{"compound": "FeRu", "space_group": "R-3m, rhombohedral", "method": "DFT-PBE", "remark": "not the ground state", "net moment [μB/atom]": 1.0}
{"compound": "rhombohedral perovskite KNbO3", "system": "uniaxially strained by -0.8% along [11-20]", "method": "GW (G0W0 from PBE)", "calculated band gap [eV]": 3.6}
{"compound": "Bi2Br2MoW", "space_group": "P-6m2, hexagonal", "method": "vdW-DF-cx", "density of states within about 0.2 eV of the Fermi level [states/eV per atom]": 1.025, "spin polarisation near the Fermi level [%]": 14.57, "largest spin moment on one atom [μB]": 0.497}
{"compound": "As2NbTa", "space_group": "Pmm2, orthorhombic", "method": "optB88-vdW", "calculated band gap [eV]": 0.0}